Computed values

Compound & System & Method & Remark & Result \\
\hline
thermal ALD process for TaSi2 with Ta(CH3)3Cl2 as the first precursor and Si3H8 as the second reactant on Si-terminated TaSi2(10-12) & doses: 10 Pa for 2 s then 100 Pa for 10 s, with 5 s purges & a mean-field microkinetic model on rev-vdW-DF2 (worse than guessing on published processes) & this model missed its lab check; the model has no sink for the precursor's carbon, so any that stays limits growth; saturation is unsure, as dense layers rebuild the surface; no growth of TaSi2, with solid SiC favoured; that may be false, as this functional puts deposition too far uphill; not yet steady & net Si growth per cycle (100 °C) 0.00 atoms/nm²; net Ta growth per cycle (100 °C) 0.00 atoms/nm²; net Si growth per cycle (200 °C) 0.00 atoms/nm²; net Ta growth per cycle (200 °C) 0.00 atoms/nm² \\
WSi2 thermal ALD with alternating WCl5 and SiH2Cl2 pulses, WCl5 first, on Si-terminated tetragonal WSi2(112) & doses: 10 Pa for 2 s then 100 Pa for 10 s, with 5 s purges & a mean-field microkinetic model on RPBE//rev-vdW-DF2 (worse than guessing on published processes) & this model missed its lab check; some by-products' volatility is assumed; saturation is unsure, as dense layers rebuild the surface; etching; that may be false, as this functional puts deposition too far uphill; etching may be this functional's error & net Si growth per cycle (400 °C) -0.69 atoms/nm²; net W growth per cycle (400 °C) -0.34 atoms/nm² \\
TiBr4/Si3H8 thermal ALD process for TiSi2 on Si-terminated TiSi2(111) (C54 phase) & doses: 10 Pa for 2 s then 100 Pa for 10 s, with 5 s purges & a mean-field microkinetic model on rev-vdW-DF2 (worse than guessing on published processes) & this model missed its lab check; saturation is unsure, as dense layers rebuild the surface; no growth of TiSi2; that may be false, as this functional puts deposition too far uphill & net Si growth per cycle (400 °C) -0.15 atoms/nm²; net Ti growth per cycle (400 °C) -0.073 atoms/nm² \\